First-principles data

formula & space group & method & result \\
\hline
rhombohedral Co₁₇Y₂H₃ & R3̄m & r2SCAN & Y 4d electron count per atom (filled states) 2.3; mean energy of the filled yttrium 4d states measured from the Fermi level -3.03 eV; Co 3d electron count per atom (filled states) 7.8; mean energy of the filled cobalt 3d states measured from the Fermi level -2.75 eV; H 1s electron count per atom (filled states) 1.2; mean energy of the filled hydrogen 1s states measured from the Fermi level -7.49 eV \\
trigonal AlIn₂KCl₆ & P3̄m1 & r2SCAN+rVV10 & Cl 3p electron count per atom (filled states) 5.5; centre of gravity of the occupied Cl 3p states with respect to the top of the valence band -2.54 eV \\
tetragonal PtRhCoFe & I4̄m2 & r2SCAN & Pt 5d electron count per atom (filled states) 9.0; mean energy of the filled platinum 5d states measured from the Fermi level -3.80 eV \\
monoclinic Al₂GaBiO₆ & C2/c & r2SCAN & Bi 6s electron count per atom (filled states) 1.8; centre of gravity of the occupied Bi 6s states with respect to the top of the valence band -8.18 eV; Bi 6p electron count per atom (filled states) 1.2; centre of gravity of the occupied Bi 6p states with respect to the top of the valence band -3.77 eV; Ga 4s electron count per atom (filled states) 0.5; centre of gravity of the occupied Ga 4s states with respect to the top of the valence band -5.92 eV \\
orthorhombic ZnAg₂I₄ & Pmn2₁ & r2SCAN+rVV10 & Ag 4d electron count per atom (filled states) 9.9; centre of gravity of the occupied Ag 4d states with respect to the top of the valence band -2.85 eV; Zn 3d electron count per atom (filled states) 10; centre of gravity of the occupied Zn 3d states with respect to the top of the valence band -6.67 eV; I 5p electron count per atom (filled states) 5.5; centre of gravity of the occupied I 5p states with respect to the top of the valence band -2.22 eV \\
orthorhombic Lu₂EuO₄ & Pnma & r2SCAN & Eu 5d electron count per atom (filled states) 0.9; centre of gravity of the occupied Eu 5d states with respect to the top of the valence band -5.59 eV; Eu 4f electron count per atom (filled states) 6.9; centre of gravity of the occupied Eu 4f states with respect to the top of the valence band -0.17 eV; Lu 5d electron count per atom (filled states) 1.2; centre of gravity of the occupied Lu 5d states with respect to the top of the valence band -5.95 eV \\
monoclinic Co₄Ti₃Zr₂ & P2₁/c & r2SCAN & Zr 4d electron count per atom (filled states) 3.1; mean energy of the filled zirconium 4d states measured from the Fermi level -2.10 eV; Ti 3d electron count per atom (filled states) 3.0; mean energy of the filled titanium 3d states measured from the Fermi level -2.05 eV; Co 3d electron count per atom (filled states) 7.9; mean energy of the filled cobalt 3d states measured from the Fermi level -1.98 eV \\
Zr2AlGe & P21/m & r2SCAN & Zr 4d electron count per atom (filled states) 3.1; mean energy of the filled zirconium 4d states measured from the Fermi level -1.74 eV; Al 3p electron count per atom (filled states) 2.3; mean energy of the filled aluminum 3p states measured from the Fermi level -2.62 eV; Ge 4s electron count per atom (filled states) 1.2; mean energy of the filled germanium 4s states measured from the Fermi level -9.24 eV \\
monoclinic CsSeO₃F & P2₁/c & r2SCAN & F 2p electron count per atom (filled states) 5.5; centre of gravity of the occupied F 2p states with respect to the top of the valence band -3.80 eV \\
BaCuTe2S4 & I-42m & r2SCAN & Ba 5p electron count per atom (filled states) 6.0; mean energy of the filled barium 5p states measured from the Fermi level -12.87 eV; Cu 3d electron count per atom (filled states) 9.7; mean energy of the filled copper 3d states measured from the Fermi level -1.88 eV; Te 5s electron count per atom (filled states) 1.9; mean energy of the filled tellurium 5s states measured from the Fermi level -11.26 eV \\
monoclinic C₂₆H₂₆F₂O₂Ti & C2 & r2SCAN+rVV10 & O 2p electron count per atom (filled states) 4.2; centre of gravity of the occupied O 2p states with respect to the top of the valence band -4.57 eV; F 2p electron count per atom (filled states) 5.5; centre of gravity of the occupied F 2p states with respect to the top of the valence band -4.20 eV \\
monoclinic C₁₄H₁₅BrN₂O & P2₁ & r2SCAN+rVV10 & N 2p electron count per atom (filled states) 3.5; centre of gravity of the occupied N 2p states with respect to the top of the valence band -3.51 eV; Br 4p electron count per atom (filled states) 5.0; centre of gravity of the occupied Br 4p states with respect to the top of the valence band -2.29 eV \\
tetragonal GaPtHf₄ & P4/mcc & r2SCAN & Ga 4p electron count per atom (filled states) 2.5; mean energy of the filled gallium 4p states measured from the Fermi level -2.51 eV \\
trigonal AlNi₄La₂Si & P3̄m1 & r2SCAN & La 5d electron count per atom (filled states) 2.2; mean energy of the filled lanthanum 5d states measured from the Fermi level -2.43 eV; La 4f electron count per atom (filled states) 0.2; mean energy of the filled lanthanum 4f states measured from the Fermi level -1.75 eV; Ni 3d electron count per atom (filled states) 8.9; mean energy of the filled nickel 3d states measured from the Fermi level -2.01 eV \\
RbRu(SO4)2 & C2/m & r2SCAN & Rb 4p electron count per atom (filled states) 6.0; centre of gravity of the occupied Rb 4p states with respect to the top of the valence band -9.96 eV; Ru 4d electron count per atom (filled states) 6.2; centre of gravity of the occupied Ru 4d states with respect to the top of the valence band -2.30 eV; S 3p electron count per atom (filled states) 1.2; centre of gravity of the occupied S 3p states with respect to the top of the valence band -8.23 eV \\
tetragonal PtIr₃Sc₂Si₄ & P4̄m2 & r2SCAN & Si 3p electron count per atom (filled states) 2.9; mean energy of the filled silicon 3p states measured from the Fermi level -4.57 eV \\
rhombohedral La₈Si₃Te₄S & R3̄m & r2SCAN+rVV10 & Te 5s electron count per atom (filled states) 1.6; mean energy of the filled tellurium 5s states measured from the Fermi level -11.70 eV; Te 5p electron count per atom (filled states) 4.4; mean energy of the filled tellurium 5p states measured from the Fermi level -3.42 eV; S 3p electron count per atom (filled states) 4.6; mean energy of the filled sulfur 3p states measured from the Fermi level -4.27 eV \\
triclinic C₉H₈MnO₈ & P1̄ & r2SCAN+rVV10 & Mn 3d electron count per atom (filled states) 5.2; centre of gravity of the occupied Mn 3d states with respect to the top of the valence band -1.59 eV; H 1s electron count per atom (filled states) 0.5; centre of gravity of the occupied H 1s states with respect to the top of the valence band -7.75 eV; C 2p electron count per atom (filled states) 2.4; centre of gravity of the occupied C 2p states with respect to the top of the valence band -6.03 eV \\
tetragonal Al₂AuPt₂ & P4/mbm & r2SCAN & Pt 5d electron count per atom (filled states) 9.1; mean energy of the filled platinum 5d states measured from the Fermi level -4.36 eV; Au 5d electron count per atom (filled states) 9.7; mean energy of the filled gold 5d states measured from the Fermi level -4.70 eV; Al 3p electron count per atom (filled states) 2.3; mean energy of the filled aluminum 3p states measured from the Fermi level -4.76 eV \\
monoclinic NbCuTe₂ & P2₁/m & r2SCAN & Te 5p electron count per atom (filled states) 4.3; mean energy of the filled tellurium 5p states measured from the Fermi level -3.57 eV \\
La8RuIn2 & C2/m & r2SCAN & La 5d electron count per atom (filled states) 2.2; mean energy of the filled lanthanum 5d states measured from the Fermi level -1.33 eV; La 4f electron count per atom (filled states) 0.1; mean energy of the filled lanthanum 4f states measured from the Fermi level -1.09 eV; Ru 4d electron count per atom (filled states) 7.3; mean energy of the filled ruthenium 4d states measured from the Fermi level -2.19 eV \\
CaLa2Pd4Al3 & P-4m2 & r2SCAN & La 5d electron count per atom (filled states) 2.0; mean energy of the filled lanthanum 5d states measured from the Fermi level -2.20 eV; La 4f electron count per atom (filled states) 0.1; mean energy of the filled lanthanum 4f states measured from the Fermi level -1.93 eV; Pd 4d electron count per atom (filled states) 9.4; mean energy of the filled palladium 4d states measured from the Fermi level -3.47 eV \\
hexagonal In₃Au₂PdSc₃ & P6̄2m & r2SCAN & Sc 3d electron count per atom (filled states) 1.8; mean energy of the filled scandium 3d states measured from the Fermi level -2.06 eV; Pd 4d electron count per atom (filled states) 9.3; mean energy of the filled palladium 4d states measured from the Fermi level -3.57 eV; Au 5d electron count per atom (filled states) 9.5; mean energy of the filled gold 5d states measured from the Fermi level -5.26 eV \\
orthorhombic ZnY₂BaO₅ & Pnma & r2SCAN & O 2p electron count per atom (filled states) 5.1; centre of gravity of the occupied O 2p states with respect to the top of the valence band -2.06 eV \\